DFT results

Si0.5Ge0.5(100)-(2×1) slab with every dimer atom bonded to a single H, etch step (*Ge)2Ge(OH)2 + H2O(g) → (*Ge)Ge(OH)3 + *GeH (H2O breaking the Ge-Ge back bond; once the site has reacted with 1 H2O), 1.22 nm² slab cell by ωB97M-V//r2SCAN+rVV10 with a CCSD(T) cluster correction (remark: not checked against measurements; one random arrangement of the alloy) => E_ads before reaction (negative = bound) -0.47 eV, energy of reaction, separated reactants to product 0.18 eV
wurtzite-type AlN with zinc substituted on 8.33% and zirconium on 8.33% of the cation sites, (0001) epitaxial film, +2% biaxial strain, alloy modeled by one Al40Zn4Zr4N48 SQS by LDA (remark: not checked against measurements) => vL along c at constant D 9.01 km/s
clean molybdenum (110) surface, reaction InMe3 → InMe2* + Me* (InMe3 = trimethylindium) at a full inhibitor layer of aniline (bound by aniline → C6H6N* + ½ H2; 2.6 per nm²), in-plane cell area 1.54 nm² by optB88-vdW//r2SCAN+rVV10 (remark: not checked against measurements; an unconfirmed saddle; its electronic state is in doubt) => ETS − EIS, with the adsorbed state as initial state (IS) 1.99 eV
the gas-phase dissociative ionization e⁻ + Cu(acac)2 → Cu(acac)⁺ + acac + 2 e⁻, acac: acetylacetonato by ωB97M-V//ωB97X-D3(BJ) (remark: not checked against measurements) => reaction threshold energy from thermochemistry at 0 K 10.76 eV